Simulation summary

With r2SCAN, we obtain for Zr7Pd13 in P-1 (NM calculation) a theoretical VBM–CBM gap of 0.00 eV.